First-principles data

r2SCAN meta-GGA gives fersmite (calcium metaniobate) a mean phonon frequency (Ca) of 212 cm-1, a mean phonon frequency (Nb) of 254 cm-1 and a mean phonon frequency (O) of 437 cm-1.
r²SCAN with spin–orbit coupling gives p-type transport in InGa₂N₃ (Cmc2₁, orthorhombic) a Seebeck coefficient at 900 K (doping 1e+18 per cm³) of 763 μV/K, a Seebeck coefficient at 900 K (doping 1e+19 per cm³) of 566 μV/K, a Seebeck coefficient at 900 K (doping 1e+20 per cm³) of 369 μV/K and a Seebeck coefficient at 900 K (doping 1e+21 per cm³) of 181 μV/K.
r2SCAN meta-GGA predicts that Mg4P6N12Te (I-43m) has a powder d of 2.39 pm/V, a largest d with pump and harmonic polarised alike of 3.27 pm/V, a refractive index of 1.97 and a Miller ratio of 0.100 pm/V.
r²SCAN with spin–orbit coupling predicts that p-type transport in double perovskite Ca₂ScTaO₆ has a Seebeck coefficient at 300 K (doping 1e+18 per cm³) of 703 μV/K, a Seebeck coefficient at 300 K (doping 1e+19 per cm³) of 506 μV/K, a Seebeck coefficient at 300 K (doping 1e+20 per cm³) of 318 μV/K and a Seebeck coefficient at 300 K (doping 1e+21 per cm³) of 168 μV/K.
r2SCAN meta-GGA gives CoGaAl (Pnma, orthorhombic) a resistivity rise at 300 K of 0.39 % per K, a resistivity at 77 K of 2.0 μΩ cm, a resistivity of 8nm wire along best of three axes at 300 K of 17 μΩ cm, a current weighted mean free path at 300 K of 9.3 nm, a Drude lifetime at 300 K of 20 fs and an electronic thermal conductivity by Wiedemann Franz at 300 K of 41 W/(m K).
r2SCAN meta-GGA gives beta-calcium tetraborate an electronic permittivity of 3.02, an ionic permittivity of 8.27, a refractive index of 1.74, a birefringence of 0.006, a reflectance below the gap of 0.073 and an electronic polarisability of 9.32 Å³ per formula unit.
r2SCAN meta-GGA predicts that KYCu₂O₄ (P4/mmm, tetragonal) has a rms displacement at 298 K (K, c) of 0.093 Å, a rms displacement at 298 K (K, perpendicular to c) of 0.110 Å, a rms displacement at 298 K (Y, c) of 0.081 Å, a rms displacement at 298 K (Y, perpendicular to c) of 0.064 Å, a rms displacement at 298 K (Cu, c) of 0.088 Å and a rms displacement at 298 K (Cu, perpendicular to c) of 0.060 Å.
r2SCAN meta-GGA predicts that Sr₂BiAlS₅ (Cmc2₁, orthorhombic) (at 300 K) has a median speed (heat carriers along the best direction) of 1.5 km/s and a median lifetime (heat carriers along the best direction) of 5.1 ps.